r2SCAN run on AlAg2AsS4 (P1) finished: mean electron effective mass = 1.10 electron masses
r2SCAN run on Sr4Zn2In (R-3m) finished: nearest neighbours (Sr–Zn) = 3.37 Å, nearest neighbours (Sr–In) = 3.43 Å
r2SCAN run on HgMg2Cs3F9 (P-3m1) finished: electron mass (in the ab plane) = 0.85 m_e, electron mass (along c) = 1.2 m_e
r2SCAN run on ordered K0.2Na0.8Cl (R-3m) finished: formation energy = -2.11 eV per atom
r2SCAN run on ZnY6S4 (Cmcm) finished: calculated band gap = 0.00 eV
r2SCAN run on Nd2O2(O2) (C2/m) finished: elastic constant (C11) = 207 GPa, elastic constant (C12) = 126 GPa, elastic constant (C13) = 98.6 GPa, elastic constant (C22) = 225 GPa, elastic constant (C23) = 106 GPa, elastic constant (C33) = 195 GPa
r2SCAN+U run on K3FeO3 (C2/m) finished: elastic constant (C44) = 18.1 GPa, elastic constant (C55) = 29.1 GPa, elastic constant (C66) = 13.5 GPa, elastic constant (C15) = -5.2 GPa, elastic constant (C25) = -1.2 GPa, elastic constant (C35) = 2.7 GPa
r2SCAN run on AgNi3Ca2Sb4 (P-4m2) finished: field gradient Vzz (Ca) = 0.74 ×10²¹ V/m², field gradient's asymmetry (Ca) = 0.40, quadrupole coupling size (Ca) = 0.729 MHz, highest NQR line (Ca) = 0.154 MHz, field gradient Vzz (Ag) = -0.73 ×10²¹ V/m², field gradient's asymmetry (Ag) = 0.00
r2SCAN+rVV10 shifted to the HSE06 gap run on PuTl5Se4 (C2/m) finished: calculated onset above band gap = 0.36 eV, onset of direct absorption at 10 per μm = 2.25 eV, direct absorption at 589 nm = 4.7 per μm, efficiency of an ideal solar cell 0.5 μm thick by direct absorption = 17.1 %
r2SCAN+rVV10 shifted to the HSE06 gap run on Nb3SBrCl6 (P3m1) finished: refractive index at 589 nm (across c) = 2.14, refractive index at 589 nm (along c) = 2.57
r2SCAN run on Eu2Ru2O7 (Fd-3m) finished: reflectance (450 nm) = 26 %, reflectance (550 nm) = 23 %, reflectance (633 nm) = 25 %, reflectance (650 nm) = 25 %
r2SCAN run on Zn7Pt4Ca3 (C2/m) finished: resistivity times mean free path along worst axis = 28.2 ×10⁻¹⁶ Ω m²
r2SCAN run on AlInCu2Rh2Hf2 (P-4m2) finished: interband ε2 (0.5 eV) = 42, interband ε2 (0.75 eV) = 14, interband ε2 (1 eV) = 13, interband ε2 (1.25 eV) = 43, interband ε2 (1.5 eV) = 20, interband ε2 (2 eV) = 9.0
r2SCAN+U run on WCrCa2O6 (P-1) finished: electron density of states mass = 2.0 m_e, effective density of conduction states at 300 K = 7.3e+19 per cm³, distance to the next conduction band of its spin = 0.24 eV, hole mass = 3.8 m_e, hole density of states mass = 6.1 m_e, effective density of valence states at 300 K = 3.8e+20 per cm³
r2SCAN run on NiCu3 (R-3m) finished: mean Bader charge (Ni) = -0.08 e, mean Bader charge (Cu) = 0.03 e
r2SCAN run on PdCa2SrN (P4/mmm) finished: states at the Fermi level per eV per atom of its element (Sr 4d) = 0.48, states at the Fermi level per eV per atom of its element (Ca 3d) = 0.31, states at the Fermi level per eV per atom of its element (Pd 4d) = 0.058, states at the Fermi level per eV per atom of its element (N 2p) = 0.14
r2SCAN+rVV10 run on Ca2ZrSe4 (Pbam) finished: mean Bader basin volume (Ca) = 14.1 Å³, mean Bader basin volume (Zr) = 13.6 Å³, mean Bader basin volume (Se) = 34.5 Å³
r2SCAN+rVV10 run on C12H14N2O5 (P-1) finished: formation energy = -0.30 eV per atom
r2SCAN+rVV10 shifted to the HSE06 gap run on ZnAgRbCl4 (P21/m) finished: onset of direct absorption at 1 per μm = 5.06 eV, calculated onset above band gap = 0.50 eV, onset of direct absorption at 10 per μm = 6.24 eV, direct absorption at 589 nm = 0.00 per μm, efficiency of an ideal solar cell 0.5 μm thick by direct absorption = 0.0 %
r2SCAN+U run on NpO3 (I4/mcm) finished: sizes of spin moments (with spin-orbit coupling, Np) = 0.88 μB
r2SCAN+rVV10 run on YSe2S (Cmcm) finished: plasma frequency = 7.11 eV, rms Fermi velocity = 17.0 ×10⁵ m/s, resistivity times mean free path = 16.5 ×10⁻¹⁶ Ω m², lowest plasma frequency = 0.31 eV, highest plasma frequency = 8.73 eV, resistivity times mean free path along best axis = 11.0 ×10⁻¹⁶ Ω m²
r2SCAN run on AuCoY2C (P4/mmm) finished: bulk modulus = 115 GPa
r2SCAN run on TiTl3OF5 (P1) finished: formation energy = -2.60 eV per atom
r2SCAN run on W2VTi (Immm) finished: nearest neighbours (V–W) = 2.65 Å, nearest neighbours (Ti–V) = 2.73 Å
r2SCAN+rVV10 run on Ag4Te3Se2 (C2/m) finished: mean Bader basin volume (Ag) = 21.6 Å³, mean Bader basin volume (Te) = 32.0 Å³, mean Bader basin volume (Se) = 28.5 Å³
r2SCAN run on Rh5TaTi2 (Pbam) finished: nearest neighbours (Ta–Rh) = 2.56 Å, nearest neighbours (Ti–Rh) = 2.58 Å
r2SCAN run on Mn3VTa2 (P63/mmc) finished: formation energy = -0.14 eV per atom
r2SCAN run on ScPt2 (I41/amd) finished: bulk modulus = 188 GPa
r2SCAN run on In2Rh3Mg (P4/mmm) finished: mean Bader charge (Mg) = 1.59 e, mean Bader charge (Rh) = -0.97 e, mean Bader charge (In) = 0.66 e
r2SCAN run on Pt2RhSc3 (Cmmm) finished: resistivity times mean free path along worst axis = 9.24 ×10⁻¹⁶ Ω m²
r2SCAN+rVV10 run on PbRhH2F8 (C2/m) finished: field gradient Vzz (Pb) = -34.6 ×10²¹ V/m², field gradient's asymmetry (Pb) = 0.52, field gradient Vzz (Rh) = -19.3 ×10²¹ V/m², field gradient's asymmetry (Rh) = 0.95, field gradient Vzz (H) = 2.22 ×10²¹ V/m², field gradient's asymmetry (H) = 0.02
r2SCAN run on Fe2Rh5Cu (I4/mmm) finished: width of hyperbolic range = 0.00 eV, mean interband ε2 from 800 to 2500 nm = 72